DFT results

We ran RPBE//rev-vdW-DF2 on *SiH₃SiH₂SiH₂ → *SiH₂SiH₂ + *SiH₃ on the Si-terminated (111) facet of C54-TiSi₂ (remark: not checked against measurements) and found that its energy change of the surface reaction, each species adsorbed on its own is -0.20 eV.

We ran HSE06-D3(BJ)//r²SCAN+rVV10 on the etch step (*Si)2SiCl2 → the surface without it + SiCl2(g) (SiCl2 leaving; once the site has reacted with 1 HCl) on mono-Cl-terminated Si(100)-(2×1) (one Cl bonded to each dimer atom) (lateral cell area of 1.18 nm²) (remark: not checked against measurements; includes the strain of a crowded layer) and found that its reaction energy with the adsorbed products as the final state is 2.33 eV.

When the reaction OH* + BuSH → SBu* + H2O (BuSH = butanethiol) on amorphous HfO₂ surface bearing 6.7 OH groups per nm² (lateral cell area: 1.19 nm²) is calculated with HSE06-D3(BJ)//r²SCAN+rVV10 (remark: not checked against measurements; one patch of a glass that a learned potential made), the ΔE, separated reactants → adsorbed products is -0.78 eV, the net reaction energy with reactants and products at infinite separation is 0.62 eV and the by-product desorption energy is 1.40 eV.

We ran rev-vdW-DF2 on the bond scission of adsorbed AlHI₂ that gives AlI₂* and H* on copper (111) (remark: this method puts whole depositions too far uphill) and found that its energy change of the surface reaction, each species adsorbed on its own is 0.12 eV.

We ran RPBE//rev-vdW-DF2 on the surface dissociation step C₂H₅* + * → C₂H₄* + H* on N/Ti-terminated TiN(100) (remark: not checked against measurements) and found that its energy change of the surface reaction, each species adsorbed on its own is 0.99 eV.

When the reaction Zn-O + H2O → Zn-OH + H-O of one molecule with one Zn-O bond in InGaZnO₄ (amorphous) (averaged over 3 representative bonds) is calculated with r²SCAN on r²SCAN+rVV10 geometries (remark: the same calculation in r2SCAN+rVV10 missed its lab check on reaction energies; a learned potential made the glass; the search is unsure in glasses with a metal; many such bonds gave no path; at some sites the attacked bond doesn't fully break; at some sites it includes a lasting rearrangement of the glass), the net reaction energy E_rxn (reference: molecule in vacuum and empty glass matrix, negative values favorable) is 0.83 eV.

When the bond scission of adsorbed CHCHCH that gives CHCHC* and H* on rhodium (211) is calculated with rev-vdW-DF2 (remark: not checked against measurements), the energy change of the surface reaction, each species adsorbed on its own is -0.53 eV.

We ran RPBE//rev-vdW-DF2 on the splitting of Al(C₂H₅)(CH₃)* into Al(C₂H₅)* and CH₃* on the Al₃Ta(110) surface with aluminum as the outermost layer (remark: this method puts whole depositions too far uphill) and found that its energy change of the surface reaction, each species adsorbed on its own is 0.16 eV.

We ran rev-vdW-DF2 on the reaction of adsorbed cyclo[CH(O)CH₂CH₂CHCHCH₂CH₂CH] with adsorbed O to adsorbed cyclo[CCH₂CH₂CHCH(O)CH₂CH₂CH] and OH on Ir(211) (remark: not checked against measurements) and found that its energy change of the surface reaction, each species adsorbed on its own is -0.36 eV.

We ran r²SCAN+rVV10//rev-vdW-DF2 on the bond scission of adsorbed CH₂CC that gives CHCC* and H* on molybdenum (321) (remark: not checked against measurements) and found that its energy change of the surface reaction, each species adsorbed on its own is -0.64 eV.

We ran RPBE//rev-vdW-DF2 on the elementary step CH₃NC(CH₃)(O)NCH₃* → Me-amd* + O* on Ru(0001) (Me-amd = N,N'-dimethylacetamidinate) (Me-amd: N,N'-dimethylacetamidinate) (remark: not checked against measurements) and found that its energy change of the surface reaction, each species adsorbed on its own is -1.37 eV.

When the surface dissociation step CH₃N* + * → CH₃* + N* on Al/Sc-terminated Al₃Sc(111) is calculated with RPBE//rev-vdW-DF2 (remark: not checked against measurements), the energy change of the surface reaction, each species adsorbed on its own is 0.28 eV.

We ran RPBE//rev-vdW-DF2 on the reaction CH3CNCH2* → CH2CNCH2* + H* on Ni/Si-terminated NiSi(111) (remark: not checked against measurements; the surface itself rearranges) and found that its energy change of the surface reaction, each species adsorbed on its own is -0.06 eV.

When the reaction TiCpCl2* → TiCpCl* + Cl* on Al-terminated γ-TiAl(110) is calculated with RPBE//rev-vdW-DF2 (remark: this method puts whole depositions too far uphill; may include the slab's own magnetism), the energy change of the surface reaction, each species adsorbed on its own is 0.11 eV.

We ran r²SCAN+rVV10//rev-vdW-DF2 on loss of one H atom from adsorbed CHCC to the surface, forming CCC* and H*, on Si-terminated TaSi₂(101̄2) (remark: not checked against measurements; the surface itself rearranges) and found that its energy change of the surface reaction, each species adsorbed on its own is 0.27 eV.

When the reaction Mo(PhEt)2 → Mo(PhEt)* + PhEt (Mo(PhEt)2 = bis(ethylbenzene)molybdenum) on amorphous TiO₂ surface bearing 4.1 OH groups per nm² (lateral cell area: 1.46 nm²) is calculated with rev-vdW-DF2//r²SCAN+rVV10 (remark: not checked against measurements; one patch of a glass that a learned potential made), the net reaction energy with reactants and products at infinite separation is -0.08 eV.

We ran rev-vdW-DF2 on C6* (chain) → CCCCC* + C* on Al-terminated Al₃Ti(110) (chain-C6: a chain of bare carbon atoms) (remark: not checked against measurements) and found that its energy change of the surface reaction, each species adsorbed on its own is 0.30 eV.

We ran ωB97M-V//r²SCAN+rVV10 on the reaction [C2H3O2]* + Ru(tmm)(CO)3 → [C2H3O2]Ru(tmm)(CO)2* + CO (Ru(tmm)(CO)3 = tricarbonyl(trimethylenemethane)ruthenium) at a full inhibitor layer of acetic acid (bound by AcOH + OH* → C2H3O2* + H2O; 5.4 per nm²) on amorphous Al2O3 with 7.2 OH per nm² (1.11 nm² cell) (remark: not checked against measurements; one patch of a glass that a learned potential made; the reference layer relaxed to a lower form; the slab has a lower form) and found that its ΔE, separated reactants → adsorbed products is 0.36 eV and its net reaction energy with reactants and products at infinite separation is 0.50 eV.

We ran optB88-vdW//rev-vdW-DF2 on the surface dissociation step CH₃CH(CH₃)NH* + * → CH₃CH(CH₃)N* + H* on Al/Ni-terminated NiAl(110) (remark: not checked against measurements) and found that its energy change of the surface reaction, each species adsorbed on its own is -0.22 eV.

When the reaction Ru(tmm)(CO)3 → Ru(tmm)(CO)2* + CO (Ru(tmm)(CO)3 = tricarbonyl(trimethylenemethane)ruthenium) at a full inhibitor layer of 2,2,6,6-tetramethyl-3,5-heptanedione (enol) (bound by Hthd + OH* → C11H19O2* + H2O; 1.4 per nm²) on amorphous SiO₂ surface bearing 4.1 OH groups per nm² (lateral cell area: 1.45 nm²) is calculated with HSE06-D3(BJ)//r²SCAN+rVV10 (remark: not checked against measurements; one patch of a glass that a learned potential made; the reference layer relaxed to a lower form; the slab has a lower form), the ΔE, separated reactants → adsorbed products is 1.30 eV.

When the reaction cyclo[C(CCH3)CCHCHCH]* → cyclo[CCCHCHCH]* + CH3C* on Si-terminated CoSi2(111) is calculated with RPBE//rev-vdW-DF2 (remark: not checked against measurements), the energy change of the surface reaction, each species adsorbed on its own is 0.74 eV.

We ran PBE0-D3(BJ) on r²SCAN+rVV10 geometries on the reaction Zr-O + H2O → Zr-OH + H-O of one molecule with one Zr-O bond in Zr₂Al₂O₇ (amorphous) (attack at Zr in 7-fold O coordination, breaking a typical 2.38 Å bond to O, which has 1 Al and 3 Zr nearest neighbors and bond angles of 87°, 90° and 129° with that bond) (remark: the same calculation in r2SCAN+rVV10 missed its lab check on reaction energies; a learned potential made the glass; other bonds change too; the search is unsure in glasses with a metal; the molecule splits at another bond first; the attacked bond doesn't fully break) and found that its net reaction energy E_rxn (reference: molecule in vacuum and empty glass matrix, negative values favorable) is 1.23 eV.

When the reaction BuSH → SBu* + H* (by S-H scission; BuSH = butanethiol) on hydroxylated ZrO₂(1̄11) in the monoclinic phase, with 4.5 bridging OH/nm² (lateral cell area: 1.33 nm²) is calculated with HSE06-D3(BJ)//r²SCAN+rVV10 (remark: not checked against measurements), the annealed-surface reaction energy, separated reactants to adsorbed products is -1.59 eV.

When dissociation of adsorbed SiCl₃ into adsorbed SiCl₂ and an adsorbed Cl atom on Ni-terminated δ-Ni₂Si(100) (axes b < a < c) is calculated with RPBE//rev-vdW-DF2 (remark: not checked against measurements), the energy change of the surface reaction, each species adsorbed on its own is -0.03 eV.

We ran r²SCAN+rVV10//rev-vdW-DF2 on the SiClOH* → OH* + SiCl* step on ruthenium/silicon-terminated CsCl-type RuSi(110) (remark: not checked against measurements) and found that its energy change of the surface reaction, each species adsorbed on its own is 0.85 eV.

When the reaction WCl5* + AlH3* → AlH3Cl* + WCl4* on W(110) is calculated with rev-vdW-DF2 (remark: this method puts whole depositions too far uphill), the energy change of the surface reaction, each species adsorbed on its own is -0.84 eV.

We ran r²SCAN+rVV10 on the reaction O-H* + HfCp(OMe)3 → O-Hf(C5H5)(OMe)2* + MeOH (HfCp(OMe)3 = (cyclopentadienyl)trimethoxohafnium) on amorphous WO₃ with 4.1 OH/nm² (model of the native oxide on W) (lateral cell area: 1.46 nm²) (remark: not checked against measurements; one patch of a glass that a learned potential made) and found that its ΔE, separated reactants → adsorbed products is -1.91 eV, its net reaction energy with reactants and products at infinite separation is -1.77 eV and its by-product desorption energy is 0.14 eV.

We ran r²SCAN+rVV10 on the reaction Cl* + H* → HCl(g) (recombinative desorption) at an adatom and the nearest rest atom (Si-Cl and Ge-H) on otherwise clean Si(111)-2×2 with adatoms (1.54 nm² cell) (remark: not checked against measurements) and found that its reaction energy to the separated products is 2.22 eV, its ΔE(ads. products), pre-desorption reaction energy is 1.89 eV and its product desorption energy is 0.33 eV.

We ran RPBE//rev-vdW-DF2 on the reaction Al(EtCp)Cl2* → Al(EtCp)Cl* + Cl* on Al/Co-terminated CoAl(110) (remark: this method puts whole depositions too far uphill) and found that its energy change of the surface reaction, each species adsorbed on its own is -0.16 eV.

When the reaction CH2NH2* → CH2* + NH2* on Si-terminated ZrSi2(021) (axes c < a < b) is calculated with rev-vdW-DF2 (remark: not checked against measurements), the energy change of the surface reaction, each species adsorbed on its own is -0.83 eV.